Task: estimate the r2SCAN+rVV10 result for the reaction SiH4 → SiH3* + H* (dissociative adsorption) on bare (-111) surface of monoclinic HfO2 (computational cell spanning 1.31 nm^2) (remark: not checked against measurements).
Answer: adsorption energy E_ads of the reactant (negative = exothermic) -0.81 eV, energy change on forming the product from the separated reactants -0.82 eV and energy of reaction from the separated reactants to the product, minimized over the sites tried -0.93 eV

Task: estimate the HSE06-D3(BJ)//r2SCAN+rVV10 result for the etch step (*GeH)(*Si)2Si(OH) + HF(g) → (*Si)2SiF(OH) + *GeH2 (HF breaking the Si-Ge dimer bond) on Si0.5Ge0.5(100) with Si–Ge dimers carrying OH on Si and H on Ge, on alternate sides of the row (site Si initially bonded to O (1.66 Å), Si (2.35 Å), Si (2.37 Å) and Ge (2.47 Å), 1.22 nm² cell) (remark: not checked against measurements; one random arrangement of the alloy).
Answer: E_ads before reaction (negative = bound) -0.63 eV and product energy with respect to the separated reactants -1.37 eV

Q: What does RPBE//r2SCAN+rVV10 give for the reaction MoCl5 → MoCl4* + Cl* (dissociative adsorption) on bare Pd(111) (1.05 nm² cell) (remark: not checked against measurements; its electronic state is in doubt)?
A: The E_ads before reaction (negative = bound) is -0.94 eV, the E_rxn (product vs. separated reactants) is -1.01 eV and the energy change from the separated reactants to the product, at the best site located is -0.99 eV.

Task: estimate the ωB97M-V//r2SCAN+rVV10 result for the ligand transfer F* + AlCl(CH3)2 → CH3* + AlFCl(CH3), which hands CH3 to the added Al atom (originally bonded to 5 F; already with 1 CH3 in place of as many F) on α-AlF3(01-12) with a single AlF3 ad-unit (in-plane supercell area: 1.92 nm2) (remark: not checked against measurements).
Answer: E_ads before reaction (negative = bound) -2.19 eV, reaction energy at infinite separation of both reactants and products 0.42 eV, final-state energy before desorption, relative to the separated reactants -2.51 eV and product desorption energy 2.94 eV

Task: estimate the HSE06-D3(BJ)//r2SCAN+rVV10 with a ωB97M-V cluster correction result for the reaction N-H* + BF3 → N-BF2* + HF (first ligand exchange) on β-Si3N4(0001) with 6.0 NH2 and 6.0 NH per nm² (1.50 nm² cell) (remark: not checked against measurements).
Answer: adsorption energy E_ads of the reactant (negative = exothermic) -1.41 eV, energy of reaction ΔE_r (reactants and products both separated) 0.02 eV, reaction energy ΔE from non-interacting reactants to adsorbed products, desorption not included -0.18 eV and desorption energy of the gas-phase product 0.19 eV

Q: What does rev-vdW-DF2//r2SCAN+rVV10 give for the etch step (*Ge)2GeBr2 + Br(g) → (*Ge)GeBr3 + *Ge• (Br• breaking the Ge-Ge back bond; once the site has reacted with 1 HBr) on Ge(100)-(2×1), with one H on each dimer atom (1.28 nm² cell) (remark: not checked against measurements; its electronic state is in doubt; the radical is already chemically bound; without the halogen atom's spin-orbit coupling)?
A: The E_ads before reaction (negative = bound) is -1.43 eV.

Q: What does HSE06-D3(BJ)//r2SCAN+rVV10 with a CCSD(T) cluster correction give for the etch step (*O)3SiF + HF(g) → (*O)2SiF2 + *OH (HF breaking the Si-O back bond; once the site has reacted with 1 HF) on bare α-quartz SiO2(0001), closed by siloxane bridges (1.44 nm² cell) (remark: not checked against measurements)?
A: The adsorption energy E_ads before reaction (negative = exothermic) is -0.27 eV and the energy of reaction (infinitely separated reactants to product) is 0.27 eV.

Q: What does r2SCAN+rVV10 give for the reaction Ge2H6(g) → Ge2H5* + H* (dissociative adsorption; Ge2H5 goes to the Ge atom and H to the Sn atom) at the two atoms of one dimer (bare Ge and bare Sn) on otherwise hydrogen-covered germanium (001)-(2×1) surface (2.56 nm² simulation cell) (remark: not checked against measurements)?
A: The E_ads before reaction (negative = bound) is -0.57 eV and the E_rxn (product vs. separated reactants) is -1.50 eV.

Q: What does HSE06-D3(BJ)//r2SCAN+rVV10 give for the ligand transfer F* + HI → I* + HF, which hands I to a top In atom (originally bonded to 3 O and 3 F) on fluorinated bixbyite In2O3(111), F areal density 3.4 × 10¹⁴ cm⁻² (in-plane supercell area: 1.78 nm2) (remark: not checked against measurements; the reagent may bind far more strongly at the surface's O)?
A: The E_ads before reaction (negative = bound) is -0.36 eV.

Task: estimate the r2SCAN+rVV10 result for the reaction HCl(g) → Cl* + H* (dissociative adsorption; Cl goes to the In adatom and H to the In rest atom) at an adatom and the nearest rest atom (bare In and bare In) on clean InN(0001)-2×2 with In adatoms (1.30 nm² cell) (remark: not checked against measurements; the path was followed in a higher electronic state; the surface has already gained unpaired spins).
Answer: E_ads before reaction (negative = bound) -0.14 eV

Task: estimate the RPBE//r2SCAN+rVV10 result for the etch step *Ru + *OH + HF(g) → *Ru-F + H2O(g) (HF turning OH into H2O; once the site has reacted with 1 HF) on RuO2(110) at zero adsorbate coverage (in-plane supercell area: 1.18 nm2) (remark: not checked against measurements; its electronic state is in doubt; r2SCAN+rVV10's magnetism here may be an artefact).
Answer: E_ads before reaction (negative = bound) -0.54 eV, reaction energy at infinite separation of both reactants and products 0.88 eV, reaction energy ΔE = E(separated products) − E(separated reactants), best site found 0.11 eV and final-state energy before desorption, relative to the separated reactants -0.53 eV

Task: estimate the rev-vdW-DF2//r2SCAN+rVV10 result for the reaction O-H* + Ta(NMe2)5 → O-Ta(NMe2)4* + HNMe2 (first ligand exchange) on hydroxylated monoclinic ZrO2(-111), with 2.3 terminal OH, 2.3 bridging OH and 2.3 H2O per nm² (1.33 nm² cell) (remark: not checked against measurements).
Answer: E_ads before reaction (negative = bound) -0.75 eV, E_rxn (separated products vs. separated reactants) -0.46 eV, E_rxn at the most stable site found (separated products vs. separated reactants) -1.07 eV, product-complex energy relative to the separated reactants (products adsorbed, not yet desorbed) -1.01 eV and desorption energy of the gaseous product 0.54 eV

Task: estimate the HSE06-D3(BJ)//r2SCAN+rVV10 with a ωB97M-V cluster correction result for the etch step (*Si)2SiI2 + I(g) → (*Si)SiI3 + *Si• (I• breaking the Si-Si back bond; once the site has reacted with 1 HI) on Si(111) with one H bonded to every outermost Si atom (in-plane supercell area: 1.15 nm2) (remark: not checked against measurements; without the halogen atom's spin-orbit coupling).
Answer: E_ads before reaction (negative = bound) -0.50 eV

Task: estimate the HSE06-D3(BJ)//r2SCAN+rVV10 result for the ligand transfer F* + B(CH3)3 → CH3* + BF(CH3)2, which hands CH3 to a top In atom (originally bonded to 6 F) on (01-12) surface of InF3 (in-plane supercell area: 1.17 nm2) (remark: not checked against measurements).
Answer: E_ads before reaction (negative = bound) -0.39 eV, reaction energy at infinite separation of both reactants and products -0.08 eV, final-state energy before desorption, relative to the separated reactants -0.73 eV and product desorption energy 0.65 eV

Task: estimate the r2SCAN+rVV10 result for the etch step (*C)3Si• + SF6(g) → (*C)3SiF + SF5(g) (the dangling bond taking F from SF6) on 4H-SiC(0001), with one H on each top Si atom (0.98 nm² cell) (remark: not checked against measurements; on the hexagonally stacked one of this polytype's two terraces).
Answer: adsorption energy E_ads before reaction (negative = exothermic) -0.15 eV, energy of reaction for infinitely separated reactants and products -2.35 eV, adsorbed product complex energy with respect to the isolated reactants -2.61 eV and desorption energy of the gas-phase product 0.26 eV

Q: What does rev-vdW-DF2//r2SCAN+rVV10 give for the reaction AlCl3 → AlCl2* + Cl* (dissociative adsorption) on bare Pt(111) surface (1.07 nm² simulation cell) (remark: not checked against measurements; its electronic state is in doubt)?
A: The E_ads before reaction (negative = bound) is -1.75 eV, the E_rxn (product vs. separated reactants) is -1.53 eV and the energy change from the separated reactants to the product, at the best site located is -1.68 eV.

Task: estimate the r2SCAN+rVV10 result for the reaction C3H8(g) → CH(CH3)2* + H* (dissociative adsorption; CH(CH3)2 goes to the Al atom and H to the N atom) at two bonded surface atoms (bare Al and bare N) on unpassivated clean AlN(10-10) surface (1.23 nm² simulation cell) (remark: not checked against measurements).
Answer: E_ads before reaction (negative = bound) -0.60 eV and E_rxn (product vs. separated reactants) -1.59 eV

Task: estimate the RPBE//r2SCAN+rVV10 result for the reaction Ga(CH3)3(g) → Ga(CH3)2* + CH3* (dissociative adsorption; Ga(CH3)2 goes to the P atom and CH3 to the In atom) at two top atoms that face each other across a trough (bare In and bare P) on pristine (110) facet of InP (computational cell spanning 1.47 nm^2) (remark: not checked against measurements).
Answer: adsorption energy E_ads of the reactant (negative = exothermic) 0.04 eV and energy change on forming the product from the separated reactants 0.05 eV

Task: estimate the rev-vdW-DF2//r2SCAN+rVV10 result for the reaction WCl5 → WCl4* + Cl* (dissociative adsorption) on bare Au(111) (1.16 nm² cell) (remark: not checked against measurements).
Answer: E_ads before reaction (negative = bound) -0.80 eV, E_rxn (product vs. separated reactants) -0.52 eV and energy change from the separated reactants to the product, at the best site located -0.53 eV

Task: estimate the rev-vdW-DF2//r2SCAN+rVV10 result for the reaction Zr(NMe2)4 → Zr(NMe2)3* + NMe2* (dissociative adsorption) on clean anatase-TiO2(101) (computational cell spanning 1.16 nm^2) (remark: not checked against measurements).
Answer: adsorption energy E_ads of the reactant (negative = exothermic) -3.18 eV, energy change on forming the product from the separated reactants -2.56 eV and energy of reaction from the separated reactants to the product, minimized over the sites tried -3.20 eV

Q: What does RPBE//r2SCAN+rVV10 give for the ligand transfer F* + SiBr4 → Br* + SiFBr3, which hands Br to a top Zr atom (originally bonded to 6 F) on β-phase ZrF4(-111) (in-plane supercell area: 1.80 nm2) (remark: not checked against measurements)?
A: The E_ads before reaction (negative = bound) is 0.40 eV, the reaction energy at infinite separation of both reactants and products is -0.08 eV, the final-state energy before desorption, relative to the separated reactants is 0.28 eV and the product desorption energy is -0.37 eV.

Q: What does r2SCAN+rVV10 give for the etch step (*N)(*O)2Si(NH2) + HF(g) → (*N)(*O)SiF(NH2) + *OH (HF breaking the Si-O back bond) on amorphous Si2N2O with 1.7 NH2, 3.4 OH and 3.4 NH per nm² (at the Si that starts bonded to O at 1.63, O at 1.64, N at 1.71 and N at 1.72 Å, whose 1.63 Å bond breaks, 1.18 nm² cell) (remark: not checked against measurements; one patch of a glass that a learned potential made; one site of one small amorphous model; the surface is metastable, as it has a lower form)?
A: The adsorption energy E_ads before reaction (negative = exothermic) is -0.99 eV and the relative energy of the product at the best site found (separated reactants as zero) is -0.65 eV.

Q: What does r2SCAN+rVV10 give for the ligand transfer O* + CCl4 → O-CCl3* + Cl*, which hands Cl to a top Ni atom (originally bonded to 5 O) on NiO(100) at zero adsorbate coverage (in-plane supercell area: 1.38 nm2) (remark: not checked against measurements)?
A: The E_ads before reaction (negative = bound) is -0.86 eV and the product energy relative to the isolated reactants, at the most favourable site found is -1.78 eV.

Q: What does rev-vdW-DF2//r2SCAN+rVV10 give for the ligand transfer F* + SiBr4 → Br* + SiFBr3, which hands Br to a top Li atom (originally bonded to 5 F) on LiF(100) (1.18 nm² cell) (remark: not checked against measurements)?
A: The E_ads before reaction (negative = bound) is -0.34 eV, the reaction energy at infinite separation of both reactants and products is -0.07 eV, the final-state energy before desorption, relative to the separated reactants is -0.44 eV and the product desorption energy is 0.38 eV.